compound & case & method & remark & electronic energy of the singlet relative to the triplet [eV] \\
\hline
gaseous MoH4 & name: molybdenum tetrahydride & B2GP-PLYP-D3(BJ)//ωB97X-D3(BJ) & the singlet is spin-contaminated, so the true gap is probably about twice this & 0.47 \\
gaseous NiCl2(AsH3) & name: (arsine)dichloronickel & r2SCAN-D4//ωB97X-D3(BJ) & the singlet is spin-contaminated, so the true gap may differ much & 0.31 \\
gaseous RhOBr & name: bromooxorhodium & ωB97M-V//ωB97X-D3(BJ) & the singlet is spin-contaminated, so the true gap is probably about twice this & 0.27 \\
gaseous MoFCl4⁻ & triplet, anion of: tetrachlorofluoromolybdenum & PBE0-D3(BJ)//ωB97X-D3(BJ) & the singlet is spin-contaminated, so the true gap is probably about twice this & 0.33 \\
gaseous WCl5(AsH3)⁻ & triplet, anion of: (arsine)pentachlorotungsten & ωB97M-V//ωB97X-D3(BJ) & the singlet is spin-contaminated, so the true gap is probably about twice this & 0.32 \\
gaseous NiCp(OH) & name: (cyclopentadienyl)(hydroxo)nickel & B2GP-PLYP-D3(BJ)//ωB97X-D3(BJ) & the singlet is spin-contaminated, so the true gap is probably about twice this & 0.53 \\
gaseous WClBr4⁻ & triplet, anion of: tetrabromochlorotungsten & r2SCAN-D4//ωB97X-D3(BJ) & the singlet is spin-contaminated, so the true gap is probably about twice this & 0.33 \\
gaseous Cu(OMe)2⁺ & triplet, cation of: dimethoxocopper & ωB97M-V//ωB97X-D3(BJ) & the singlet is spin-contaminated, so the true gap is probably about twice this; a ground state's spin is unsure & 0.03 \\
gaseous MoH2F2 & name: difluorodihydridomolybdenum & B2GP-PLYP-D3(BJ)//ωB97X-D3(BJ) & the singlet is spin-contaminated, so the true gap may differ much; a ground state's spin is unsure & 0.18 \\
gaseous MoCpBr2⁺ & triplet, cation of: dibromo(cyclopentadienyl)molybdenum & PBE0-D3(BJ)//ωB97X-D3(BJ) & the singlet is spin-contaminated, so the true gap is probably about twice this & 0.29 \\
gaseous TaOI & name: iodooxotantalum & PBE0-D3(BJ)//ωB97X-D3(BJ) & the singlet is spin-contaminated, so the true gap may differ much; a ground state's spin is unsure & 0.11 \\
gaseous TiI2 & name: titanium diiodide & B2GP-PLYP-D3(BJ)//ωB97X-D3(BJ) & the singlet is spin-contaminated, so the true gap is probably about twice this & 0.45 \\
gaseous In(NH3)⁻ & triplet, in loosely held pieces, anion of: ammineindium & B2GP-PLYP-D3(BJ)//ωB97X-D3(BJ) & the singlet is spin-contaminated, so the true gap is probably about twice this & 0.14 \\
gaseous SnH⁻ & triplet, anion of: tin monohydride & ωB97M-V//ωB97X-D3(BJ) & the singlet is spin-contaminated, so the true gap is probably about twice this & 0.18 \\
gaseous VO⁺ & triplet, cation of: vanadium monoxide & r2SCAN-D4//ωB97X-D3(BJ) & the singlet is spin-contaminated, so the true gap is probably about twice this & 0.17 \\
gaseous Co(C2H4)⁻ & triplet, anion of: (ethylene)cobalt & ωB97M-V//ωB97X-D3(BJ) & the singlet is spin-contaminated, so the true gap may differ much; a ground state's spin is unsure; spin-contaminated & 0.26 \\
gaseous RuCl3⁺ & triplet, cation of: ruthenium trichloride & r2SCAN-D4//ωB97X-D3(BJ) & the singlet is spin-contaminated, so the true gap is probably about twice this & 0.37 \\
gaseous Nb(OH)2⁺ & triplet, cation of: dihydroxoniobium & ωB97M-V//ωB97X-D3(BJ) & the singlet is spin-contaminated, so the true gap is probably about twice this & 0.34 \\
gaseous NbI2⁺ & triplet, cation of: niobium diiodide & r2SCAN-D4//ωB97X-D3(BJ) & the singlet is spin-contaminated, so the true gap is probably about twice this & 0.32 \\
gaseous Mo(NtBu)H⁺ & triplet, cation of: (tert-butylimido)hydridomolybdenum & PBE0-D3(BJ)//ωB97X-D3(BJ) & the singlet is spin-contaminated, so the true gap is probably about twice this & 0.37 \\
gaseous Bi(SH) & name: (sulfanyl)bismuth & PBE0-D3(BJ)//ωB97X-D3(BJ) & the singlet is spin-contaminated, so the true gap is probably about twice this & 0.25 \\
gaseous FeCpMe(CO) & name: carbonyl(cyclopentadienyl)(methyl)iron & ωB97M-V//ωB97X-D3(BJ) & the singlet is spin-contaminated, so the true gap is probably about twice this & 0.42 \\
gaseous NI2⁻ & triplet, in loosely held pieces, anion of: nitrogen diiodide & B2GP-PLYP-D3(BJ)//ωB97X-D3(BJ) & - & 0.16 \\
gaseous Rh(chd)⁻ & triplet, anion of: (1,3-cyclohexadiene)rhodium & B2GP-PLYP-D3(BJ)//ωB97X-D3(BJ) & the singlet is spin-contaminated, so the true gap is probably about twice this; spin-contaminated & 0.10 \\